triclinic PdAgF6 in P-1, No. 2, O at the F position (O_F) (site 1 of 6), 1 in 36 | DFT-LDA (remark: doubtful: the average over energy may be far from the value at the Fermi level itself, and can even change the other way) | mean density of states in a window of roughly ±0.4 eV centred on EF 0.582 states/eV per atom
wurtzite beryllium oxide, Co at the Be position (Co_Be), 1 in 36 | DD-r2SCANH | computed energy gap between occupied and unoccupied states 8.536 eV | cell spin magnetic moment 3 Bohr magnetons | highest spin moment of any atom 2.694 Bohr magnetons
tetragonal Hf2Pt9Zn in P4/mmm, No. 123, Cu at the Pt position (Cu_Pt) (site 2 of 4), 1 in 18 | DFT (r2SCAN) | mean density of states in a window of roughly ±0.4 eV centred on EF 0.413 states/eV per atom
orthorhombic VW2Si6 in C222, No. 21, (001)-oriented surface, 12.9 Å film | HISS | work function φ 4.33 eV
orthorhombic Cd6SSe5 in Cmmm, No. 65 | DFT (r2SCAN) | lattice constant a 5.650 Å | unit-cell edge length b 16.94 Å | c-axis length 5.650 Å | calculated density 6.763 g/cm3 | mean NN distance 2.794 Å | minimum interatomic distance 2.722 Å
rhombohedral MoNiAl10 in R-3, No. 148, Co at the Ni position (Co_Ni), 1 in 4 | BEEF-vdW (remark: doubtful: it includes the strain energy of another functional's geometry) | energy of substitution -0.14 eV
rhombohedral Ga3Al2P3Sb2 in R3m, No. 160, (11-20)-oriented surface, 4.0 Å film | DFT (r2SCAN) | electron affinity (EA) 3.60 eV
Ni2GaO4 in I41/amd, Al substituting for Ga, 1 in 4 | DFT (PBEsol) | mean density of states in a window of roughly ±0.4 eV centred on EF 0.482 states/eV per atom | spin polarization near the Fermi level 84.25 % | cell spin magnetic moment 12 Bohr magnetons | highest spin moment of any atom 1.184 Bohr magnetons
Zn5S3Se2 in Imm2, (100) surface, 7.7 Å film | HLE16 | computed E_gap 3.56 eV
tetragonal NbCu2Zn3 in P4/mmm, No. 123 | DFT (r2SCAN) | lattice constant a 2.862 Å | c-axis length 9.932 Å | calculated density 8.492 g/cm3 | mean NN distance 2.568 Å | minimum interatomic distance 2.517 Å
orthorhombic YMoN3 in Ama2, No. 40, (100)-oriented surface, 5.6 Å film | hybrid DFT (HSE06) | computed E_gap 2.27 eV
Sn3Ge3Si2 in Pmm2, Pb substituting for Sn (next to 4 Si), 1 in 12 | DFT-LDA (remark: doubtful: it includes the strain energy of another functional's geometry) | energy of substitution 0.61 eV